Computed values

compound	symmetry	functional	result
Pd3BiSb2	Cmcm	r2SCAN meta-GGA	interband ε2 at 3 eV 8.3; interband ε2 at 5 eV 5.9
YPt4Ga6	P-6m2	r2SCAN meta-GGA	interband ε2 at 3 eV 11; interband ε2 at 5 eV 8.1
YRhGa4	Pmma	r2SCAN meta-GGA	interband ε2 at 0.5 eV 18; interband ε2 at 0.75 eV 20; interband ε2 at 1 eV 26; interband ε2 at 1.25 eV 33; interband ε2 at 1.5 eV 37; interband ε2 at 2 eV 33
Mg5Ga3	I4/mcm	r2SCAN meta-GGA	interband ε2 at 3 eV 9.9; interband ε2 at 5 eV 2.2
Ba3Pd7B2	R-3m	r2SCAN meta-GGA	interband ε2 at 0.5 eV 70; interband ε2 at 0.75 eV 35; interband ε2 at 1 eV 21; interband ε2 at 1.25 eV 14; interband ε2 at 1.5 eV 14; interband ε2 at 2 eV 15
Y4PTe2S	P2/m	r2SCAN+rVV10	interband ε2 at 0.5 eV 33; interband ε2 at 0.75 eV 32; interband ε2 at 1 eV 8.9; interband ε2 at 1.25 eV 4.2; interband ε2 at 1.5 eV 3.9; interband ε2 at 2 eV 9.7
Cs2CdF5	P4/mmm	r2SCAN meta-GGA	interband ε2 at 0.5 eV 0.00; interband ε2 at 0.75 eV 0.00; interband ε2 at 1 eV 0.00; interband ε2 at 1.25 eV 0.22; interband ε2 at 1.5 eV 2.6; interband ε2 at 2 eV 0.38
UIr2Ge2	P4/nmm	r2SCAN meta-GGA	interband ε2 at 3 eV 13; interband ε2 at 5 eV 9.6
HfSbSe4	C2/m	r2SCAN+rVV10	interband ε2 at 0.5 eV 0.65; interband ε2 at 0.75 eV 1.4; interband ε2 at 1 eV 3.0; interband ε2 at 1.25 eV 3.5; interband ε2 at 1.5 eV 3.9; interband ε2 at 2 eV 7.6
MgTiNiPt	F-43m	r2SCAN meta-GGA	interband ε2 at 3 eV 16; interband ε2 at 5 eV 6.1
WMo2	Cmmm	r2SCAN meta-GGA	interband ε2 at 3 eV 24; interband ε2 at 5 eV 26
Hf2GaN	R-3m	r2SCAN meta-GGA	interband ε2 at 3 eV 14; interband ε2 at 5 eV 7.1